Computed values

β-Si3N4(0001) with 6.0 OH and 6.0 NH per nm², intact adsorbed BCl3, coverage 0.67 per nm² by r²SCAN on r²SCAN+rVV10 geometries (remark: the surface is metastable, as it has a lower form; a bond of the surface opens) -> adsorbate-induced vacuum level shift relative to the adsorbate-free surface 0.65 eV
clean p(2×2)-reconstructed Si<sub>0.5</sub>Ge<sub>0.5</sub>(100) surface with asymmetric dimers, intact adsorbed AlMe2Cl, surface concentration Γ = 0.82 nm⁻² by r²SCAN on r²SCAN+rVV10 geometries (remark: one random arrangement of the alloy; at best metastable, as a reacted form is lower) -> adsorbate-induced vacuum level shift relative to the adsorbate-free surface -0.08 eV
bare a-Al<sub>2</sub>O<sub>3</sub>, intact adsorbed SiH2Cl2, surface concentration Γ = 0.90 nm⁻² by r²SCAN on r²SCAN+rVV10 geometries (remark: one small patch, and a learned potential made the glass; at best metastable, as a reacted form is lower) -> adsorbate-induced vacuum level shift relative to the adsorbate-free surface -0.44 eV
non-crystalline InGaZnO<sub>4</sub> carrying 6.9 OH per nm² of surface, adsorbed product of the step O-H* + O-AlMe(OiPr)* → (O)2Al(OiPr)* + CH4 (earlier: AlMe2(OiPr) monomer binds at O-H and loses Me as CH4), surface concentration Γ = 0.86 nm⁻² by r²SCAN on r²SCAN+rVV10 geometries (remark: one small patch, and a learned potential made the glass; the surface is metastable, as it has a lower form; the product may have lower forms) -> adsorbate-induced vacuum level shift relative to the adsorbate-free surface 0.10 eV